DFT results

With DFT-r2SCAN, we obtain for an yttrium-on-silicon substitution in beta-Si3N4 (remark: this charge state isn't settled) a nearest-neighbour Y–N distance, charge state +2 of 2.21 Å, an yttrium displacement from the lattice site in the +2 charge state of 2.23 Å, a nearest-neighbour Y–N distance, charge state +1 of 2.20 Å and an yttrium displacement from the lattice site in the +1 charge state of 2.12 Å.